Simulation summary

According to r2SCAN meta-GGA, MgIn6Sn2 (P-3m1, no. 164) has a hyperbolic bandwidth of 0.00 eV and an average interband dielectric loss factor ε″ over the 800–2500 nm band of 114. According to r2SCAN meta-GGA, potarite (PdHg) has a L* (CIELAB colour) of 76, an a* of -1, a color parameter b* of 0.00 and a chroma (C*_ab) of 1.